Relaxed structures from a DFT study of atomic H adsorbed on Rh(211) precovered with 10.3 B per nm²

They can include metastable forms and reference structures, such as a clean host or a free molecule. Learned potentials proposed many of the starting structures, and made any amorphous part.

A slab (B11HRh72), relaxed in rev-vdW-DF2 with the first 36 atoms held:
84
Lattice="10.4379 0 0 -2.0876 10.227 0 0 0 22.5" pbc="T T F"
Rh 9.394 0.852 6
Rh 7.307 2.557 6
Rh 5.219 4.261 6
Rh 3.131 5.966 6
Rh 1.044 7.67 6
Rh -1.044 9.375 6
Rh 3.479 0 6.778
Rh 1.392 1.704 6.778
Rh -0.696 3.409 6.778
Rh 7.654 5.114 6.778
Rh 5.567 6.818 6.778
Rh 3.479 8.523 6.778
Rh 5.915 0.852 7.556
Rh 3.827 2.557 7.556
Rh 1.74 4.261 7.556
Rh -0.348 5.966 7.556
Rh 8.002 7.67 7.556
Rh 5.915 9.375 7.556
Rh 0 0 8.334
Rh 8.35 1.704 8.334
Rh 6.263 3.409 8.334
Rh 4.175 5.114 8.334
Rh 2.088 6.818 8.334
Rh 0 8.523 8.334
Rh 2.436 0.852 9.112
Rh 0.348 2.557 9.112
Rh 8.698 4.261 9.112
Rh 6.611 5.966 9.112
Rh 4.523 7.67 9.112
Rh 2.436 9.375 9.112
Rh 6.959 0 9.89
Rh 4.871 1.704 9.89
Rh 2.783 3.409 9.89
Rh 0.696 5.114 9.89
Rh -1.392 6.818 9.89
Rh 6.959 8.523 9.89
Rh 9.389 0.846 10.631
Rh 7.291 2.531 10.638
Rh 5.194 4.24 10.638
Rh 3.125 5.959 10.633
Rh 1.032 7.663 10.627
Rh -1.051 9.361 10.628
Rh 1.361 1.669 11.429
Rh 9.714 3.368 11.439
Rh 7.624 5.075 11.424
Rh 5.53 6.782 11.439
Rh 3.45 8.485 11.431
Rh 1.384 10.217 11.427
Rh 5.906 0.863 12.215
Rh 3.835 2.551 12.214
Rh 1.706 4.255 12.225
Rh -0.412 5.897 12.194
Rh 7.945 7.586 12.219
Rh 5.912 9.348 12.213
Rh 0.031 0.02 13.063
Rh 8.416 1.775 13.08
Rh 6.333 3.497 13.056
Rh 4.223 5.188 13.074
Rh 2.096 6.854 13.069
Rh 0.035 8.569 13.052
B 1.406 2.531 13.362
B 4.294 8.703 13.364
B -0.497 3.493 13.499
B 7.723 5.271 13.483
B 5.628 6.999 13.496
Rh 2.488 0.836 13.844
Rh 2.41 9.421 13.843
B 0.279 6.788 14.016
B 8.685 8.477 14.037
B 9.022 0.332 14.48
B 2.693 5.501 14.483
Rh 4.941 1.798 14.59
B 6.984 2.205 14.618
B 4.938 3.881 14.628
Rh 6.992 0.073 14.691
Rh 2.84 3.463 14.686
Rh 0.567 4.889 14.704
Rh 8.803 6.535 14.735
Rh 6.755 8.364 14.661
Rh 0.095 2.028 14.828
Rh 4.074 7.314 14.824
Rh 8.375 3.801 14.869
Rh 6.193 5.547 14.889
H -0.97 5.044 15.75

A slab (B11HRh72), relaxed in rev-vdW-DF2 with the first 36 atoms held:
84
Lattice="10.4379 0 0 -2.0876 10.227 0 0 0 22.5" pbc="T T F"
Rh 9.394 0.852 6
Rh 7.307 2.557 6
Rh 5.219 4.261 6
Rh 3.131 5.966 6
Rh 1.044 7.67 6
Rh -1.044 9.375 6
Rh 3.479 0 6.778
Rh 1.392 1.704 6.778
Rh -0.696 3.409 6.778
Rh 7.654 5.114 6.778
Rh 5.567 6.818 6.778
Rh 3.479 8.523 6.778
Rh 5.915 0.852 7.556
Rh 3.827 2.557 7.556
Rh 1.74 4.261 7.556
Rh -0.348 5.966 7.556
Rh 8.002 7.67 7.556
Rh 5.915 9.375 7.556
Rh 0 0 8.334
Rh 8.35 1.704 8.334
Rh 6.263 3.409 8.334
Rh 4.175 5.114 8.334
Rh 2.088 6.818 8.334
Rh 0 8.523 8.334
Rh 2.436 0.852 9.112
Rh 0.348 2.557 9.112
Rh 8.698 4.261 9.112
Rh 6.611 5.966 9.112
Rh 4.523 7.67 9.112
Rh 2.436 9.375 9.112
Rh 6.959 0 9.89
Rh 4.871 1.704 9.89
Rh 2.783 3.409 9.89
Rh 0.696 5.114 9.89
Rh -1.392 6.818 9.89
Rh 6.959 8.523 9.89
Rh 9.387 0.854 10.625
Rh 7.287 2.533 10.639
Rh 5.19 4.24 10.646
Rh 3.127 5.964 10.631
Rh 1.03 7.664 10.624
Rh -1.054 9.363 10.625
Rh 1.356 1.671 11.432
Rh 7.621 5.07 11.431
Rh 5.527 6.779 11.42
Rh 3.449 8.481 11.403
Rh 1.381 10.218 11.424
Rh 9.713 3.369 11.454
Rh 5.907 0.87 12.226
Rh 3.837 2.545 12.219
Rh 1.71 4.261 12.222
Rh -0.422 5.897 12.206
Rh 7.937 7.586 12.239
Rh 5.958 9.361 12.196
Rh 0.032 8.567 13.031
Rh 0.029 0.018 13.077
Rh 8.395 1.77 13.093
Rh 6.311 3.498 13.064
Rh 4.222 5.225 13.103
Rh 2.095 6.901 13.076
B 1.337 2.529 13.348
B 4.233 9.082 13.261
B 5.817 7.058 13.435
B -0.616 3.489 13.52
B 7.757 5.226 13.49
Rh 2.456 0.83 13.838
Rh 2.34 9.438 13.896
B 0.273 6.78 14.028
B -1.691 8.461 14.068
B 2.496 5.303 14.219
B 9.042 0.381 14.517
Rh 4.926 1.809 14.605
B 6.965 2.2 14.645
B 4.901 3.897 14.608
Rh 4.202 7.54 14.628
Rh 2.797 3.381 14.703
Rh 0.495 4.841 14.682
Rh 8.806 6.511 14.735
Rh 6.828 8.428 14.708
Rh 7.019 0.091 14.817
Rh 0.068 2.043 14.85
Rh 8.312 3.781 14.926
Rh 6.203 5.572 14.859
H 5.116 8.618 15.722

A slab (B11HRh72), relaxed in rev-vdW-DF2 with the first 36 atoms held:
84
Lattice="10.4379 0 0 -2.0876 10.227 0 0 0 22.5" pbc="T T F"
Rh 9.394 0.852 6
Rh 7.307 2.557 6
Rh 5.219 4.261 6
Rh 3.131 5.966 6
Rh 1.044 7.67 6
Rh -1.044 9.375 6
Rh 3.479 0 6.778
Rh 1.392 1.704 6.778
Rh -0.696 3.409 6.778
Rh 7.654 5.114 6.778
Rh 5.567 6.818 6.778
Rh 3.479 8.523 6.778
Rh 5.915 0.852 7.556
Rh 3.827 2.557 7.556
Rh 1.74 4.261 7.556
Rh -0.348 5.966 7.556
Rh 8.002 7.67 7.556
Rh 5.915 9.375 7.556
Rh 0 0 8.334
Rh 8.35 1.704 8.334
Rh 6.263 3.409 8.334
Rh 4.175 5.114 8.334
Rh 2.088 6.818 8.334
Rh 0 8.523 8.334
Rh 2.436 0.852 9.112
Rh 0.348 2.557 9.112
Rh 8.698 4.261 9.112
Rh 6.611 5.966 9.112
Rh 4.523 7.67 9.112
Rh 2.436 9.375 9.112
Rh 6.959 0 9.89
Rh 4.871 1.704 9.89
Rh 2.783 3.409 9.89
Rh 0.696 5.114 9.89
Rh -1.392 6.818 9.89
Rh 6.959 8.523 9.89
Rh 9.392 0.846 10.631
Rh 7.293 2.531 10.635
Rh 5.197 4.243 10.636
Rh 3.125 5.962 10.631
Rh 1.032 7.661 10.627
Rh -1.05 9.361 10.627
Rh 1.369 1.664 11.447
Rh 9.716 3.365 11.44
Rh 7.622 5.074 11.425
Rh 5.529 6.784 11.44
Rh 3.445 8.492 11.447
Rh 1.384 10.217 11.428
Rh 5.908 0.863 12.209
Rh 3.839 2.552 12.209
Rh 1.717 4.248 12.214
Rh -0.415 5.89 12.205
Rh 7.942 7.59 12.205
Rh 5.906 9.351 12.214
Rh 0.032 8.562 13.042
Rh 0.026 0.012 13.071
Rh 8.41 1.772 13.071
Rh 6.328 3.489 13.056
Rh 4.229 5.185 13.071
Rh 2.093 6.846 13.071
B 1.363 2.552 13.382
B 4.316 8.663 13.382
B -0.555 3.517 13.499
B 7.754 5.236 13.478
B 5.644 6.977 13.5
Rh 2.458 0.845 13.84
Rh 2.424 9.396 13.84
B 0.275 6.791 14.03
B 8.686 8.445 14.03
B 9.025 0.336 14.487
B 2.698 5.499 14.486
Rh 4.953 1.805 14.599
B 6.995 2.208 14.632
B 4.94 3.886 14.632
Rh 7.003 0.072 14.686
Rh 2.845 3.467 14.687
Rh 0.573 4.882 14.658
Rh 8.803 6.52 14.722
Rh 6.756 8.356 14.657
Rh 0.054 2.052 14.838
Rh 4.086 7.282 14.838
Rh 8.355 3.789 14.893
Rh 6.216 5.536 14.893
H 3.778 0.369 15.059

A slab (B11HRh72), relaxed in rev-vdW-DF2 with the first 36 atoms held:
84
Lattice="10.4379 0 0 -2.0876 10.227 0 0 0 22.5" pbc="T T F"
Rh 9.394 0.852 6
Rh 7.307 2.557 6
Rh 5.219 4.261 6
Rh 3.131 5.966 6
Rh 1.044 7.67 6
Rh -1.044 9.375 6
Rh 3.479 0 6.778
Rh 1.392 1.704 6.778
Rh -0.696 3.409 6.778
Rh 7.654 5.114 6.778
Rh 5.567 6.818 6.778
Rh 3.479 8.523 6.778
Rh 5.915 0.852 7.556
Rh 3.827 2.557 7.556
Rh 1.74 4.261 7.556
Rh -0.348 5.966 7.556
Rh 8.002 7.67 7.556
Rh 5.915 9.375 7.556
Rh 0 0 8.334
Rh 8.35 1.704 8.334
Rh 6.263 3.409 8.334
Rh 4.175 5.114 8.334
Rh 2.088 6.818 8.334
Rh 0 8.523 8.334
Rh 2.436 0.852 9.112
Rh 0.348 2.557 9.112
Rh 8.698 4.261 9.112
Rh 6.611 5.966 9.112
Rh 4.523 7.67 9.112
Rh 2.436 9.375 9.112
Rh 6.959 0 9.89
Rh 4.871 1.704 9.89
Rh 2.783 3.409 9.89
Rh 0.696 5.114 9.89
Rh -1.392 6.818 9.89
Rh 6.959 8.523 9.89
Rh 9.391 0.847 10.635
Rh 7.292 2.528 10.635
Rh 5.194 4.241 10.636
Rh 3.127 5.961 10.635
Rh 1.031 7.66 10.629
Rh -1.051 9.36 10.629
Rh 1.363 1.67 11.43
Rh 9.716 3.368 11.434
Rh 7.62 5.071 11.413
Rh 5.532 6.784 11.434
Rh 3.451 8.487 11.43
Rh 1.378 10.21 11.432
Rh 5.907 0.86 12.214
Rh 3.836 2.55 12.214
Rh 1.717 4.256 12.215
Rh -0.413 5.891 12.212
Rh 7.942 7.591 12.211
Rh 5.914 9.351 12.216
Rh 6.325 3.484 13.04
Rh 0.035 0.028 13.07
Rh 8.421 1.795 13.094
Rh 4.25 5.199 13.092
Rh 2.108 6.857 13.07
Rh 0.03 8.56 13.061
B 1.429 2.538 13.359
B 4.29 8.721 13.361
B -0.514 3.54 13.491
B 7.759 5.241 13.452
B 5.651 7.017 13.491
Rh 2.407 9.421 13.849
Rh 2.487 0.832 13.85
B 0.303 6.788 14.039
B 8.676 8.471 14.038
B 9.015 0.334 14.467
B 2.706 5.496 14.474
Rh 4.945 1.795 14.59
B 6.982 2.215 14.627
B 4.949 3.874 14.627
Rh 6.989 0.079 14.694
Rh 2.855 3.457 14.695
Rh 0.602 4.891 14.671
Rh 8.806 6.524 14.713
Rh 6.754 8.38 14.669
Rh 0.098 2.073 14.812
Rh 4.094 7.324 14.818
Rh 8.357 3.8 14.895
Rh 6.227 5.538 14.895
H 7.885 5.404 15.876
